Calculated properties

According to r2SCAN+rVV10, LaAcTh2As4 (P2/m) has a Drude plasma energy ħΩ_p of 4.02 eV, a root-mean-square Fermi velocity of 6.67 ×10⁵ m/s, a ρ_0 × λ of 21.1 ×10⁻¹⁶ Ω m², a lowest Drude plasma frequency of 3.85 eV, a max. plasma freq. of 4.17 eV and a product of resistivity and electron mean free path along the most favourable axis of 20.0 ×10⁻¹⁶ Ω m². According to r2SCAN meta-GGA, Cu3Au5 (P4/mmm) has a Drude plasma energy ħΩ_p of 8.01 eV, a root-mean-square Fermi velocity of 11.6 ×10⁵ m/s, a ρ_0 × λ of 9.23 ×10⁻¹⁶ Ω m², a lowest Drude plasma frequency of 7.79 eV, a max. plasma freq. of 8.12 eV and a product of resistivity and electron mean free path along the most favourable axis of 8.78 ×10⁻¹⁶ Ω m². At the r2SCAN meta-GGA level, Fe5Ni6Ir (Immm) shows a Drude plasma energy ħΩ_p of 5.09 eV, a root-mean-square Fermi velocity of 4.31 ×10⁵ m/s, a ρ_0 × λ of 10.0 ×10⁻¹⁶ Ω m², a lowest Drude plasma frequency of 4.87 eV, a max. plasma freq. of 5.48 eV and a product of resistivity and electron mean free path along the most favourable axis of 8.54 ×10⁻¹⁶ Ω m². According to r2SCAN meta-GGA, titanium monotelluride (TiTe) (P6_3/mmc, no. 194) has a Drude plasma energy ħΩ_p of 1.58 eV, a root-mean-square Fermi velocity of 2.28 ×10⁵ m/s, a ρ_0 × λ of 49.3 ×10⁻¹⁶ Ω m², a lowest Drude plasma frequency of 1.55 eV, a max. plasma freq. of 1.63 eV and a product of resistivity and electron mean free path along the most favourable axis of 45.3 ×10⁻¹⁶ Ω m². At the r2SCAN meta-GGA level, SrCuMnS3 (P2_1/m, no. 11) shows a Drude plasma energy ħΩ_p of 0.88 eV, a root-mean-square Fermi velocity of 1.29 ×10⁵ m/s, a ρ_0 × λ of 91.0 ×10⁻¹⁶ Ω m², a lowest Drude plasma frequency of 0.46 eV, a max. plasma freq. of 1.25 eV and a product of resistivity and electron mean free path along the most favourable axis of 49.9 ×10⁻¹⁶ Ω m². At the r2SCAN meta-GGA level, Sc2Rh5ZnB2 (P4/mbm, no. 127) shows a Drude plasma energy ħΩ_p of 3.10 eV, a root-mean-square Fermi velocity of 3.28 ×10⁵ m/s, a ρ_0 × λ of 18.3 ×10⁻¹⁶ Ω m², a lowest Drude plasma frequency of 2.72 eV, a max. plasma freq. of 3.74 eV and a product of resistivity and electron mean free path along the most favourable axis of 11.9 ×10⁻¹⁶ Ω m². According to r2SCAN meta-GGA, Pd3Au2Ge (Cmmm) has a Drude plasma energy ħΩ_p of 5.12 eV, a root-mean-square Fermi velocity of 6.55 ×10⁵ m/s, a ρ_0 × λ of 13.3 ×10⁻¹⁶ Ω m², a lowest Drude plasma frequency of 4.58 eV, a max. plasma freq. of 5.76 eV and a product of resistivity and electron mean free path along the most favourable axis of 11.5 ×10⁻¹⁶ Ω m². At the r2SCAN meta-GGA level, La2Au3Si (Fmmm, no. 69) shows a Drude plasma energy ħΩ_p of 2.96 eV, a root-mean-square Fermi velocity of 3.72 ×10⁵ m/s, a ρ_0 × λ of 24.6 ×10⁻¹⁶ Ω m², a lowest Drude plasma frequency of 2.50 eV, a max. plasma freq. of 3.20 eV and a product of resistivity and electron mean free path along the most favourable axis of 22.3 ×10⁻¹⁶ Ω m².